DFT results

crystal & system & functional & remark & result \\
\hline
freestanding (0001)-oriented α-Al₂O₃ (corundum structure, R3̄c) film 7 cation layers thick & indexed on a 4.8 × 4.8 × 13.0 Å cell, 2×2 cell, bare, doped with 1 Y for Al per 78 Å² cell, dopants in the middle layers & one-shot HSE06 on r2SCAN+rVV10 orbitals and geometries & not checked against measurements & solution energy (taking up bixbyite Y2O3 and giving off corundum) 2.642 eV per Y \\
polar o-phase (Pca21) ZrO₂ (100) film with 6 layers of metal ions and vacuum on both sides & polar axis c, 1×2 cell, bare, doped with 2 Y for Zr and 1 O vacancy per 51 Å² cell, dopants in the middle layers & r2SCAN on r2SCAN+rVV10 geometries & not checked against measurements; the doped film is only metastable & energy to dissolve bixbyite Y₂O₃ in the host and precipitate monoclinic ZrO₂ 0.658 eV per Y; magnitude of the doping-induced change in the vacuum-level step 0.33 eV \\
polar o-phase (Pca21) Hf₀.₅Zr₀.₅O₂ (001) film with 6 layers of metal ions and vacuum on both sides & polar axis c, Hf and Zr in alternate planes, 1×2 cell, with 2 × (OH⁻ added on the positive face and H⁺ added on the negative face), doped with 2 Y for Hf and 1 O vacancy per 53 Å² cell, dopants in the middle layers & one-shot HSE06 on r2SCAN+rVV10 orbitals and geometries & not checked against measurements; the doped film is only metastable; includes a lasting rearrangement of the host & energy to dissolve bixbyite Y₂O₃ in the host and precipitate monoclinic HfO₂ -0.034 eV per Y \\
a free-standing (001) film of 6 cation layers cut from monoclinic (P21/c) HfO2 & 2×1 cell, bare, doped with 2 Y for Hf and 1 O vacancy per 53 Å² cell, dopants in the middle layers & one-shot HSE06 on r2SCAN+rVV10 orbitals and geometries & not checked against measurements; the doped film is only metastable & energy to dissolve bixbyite Y₂O₃ in the host and precipitate monoclinic HfO₂ 0.818 eV per Y \\